the gas-phase reaction MoOI3 → MoOI2 + I by ωB97M(2)//PBE0-D3(BJ) (remark: not checked against measurements) -> molar enthalpy of reaction at 298 K 216.3 kJ/mol
gas-phase reaction GeBr4 + HF → GeFBr3 + HBr by ωB97M-V//PBE0-D3(BJ) -> reaction enthalpy change, ΔH_rxn (298 K) 12.9 kJ/mol, reaction Gibbs energy, Δ_rG, at T = 298 K and p = 1 bar 8 kJ/mol, reaction Gibbs energy, Δ_rG, at T = 500 K and p = 1 bar 3 kJ/mol, reaction Gibbs energy, Δ_rG, at T = 700 K and p = 1 bar -1 kJ/mol
gas-phase reaction Sc(MeCp)3 → Sc(MeCp)2 + MeCp by optB88-vdW//PBE0-D3(BJ) (remark: not checked against measurements) -> molar enthalpy of reaction at 298 K 285.9 kJ/mol
gas-phase reaction CH3NC(CH3)NCO → CH3NCCH2 + NHCO by r2SCAN+rVV10//PBE0-D3(BJ) (remark: not checked against measurements) -> molar enthalpy of reaction at 298 K 124.6 kJ/mol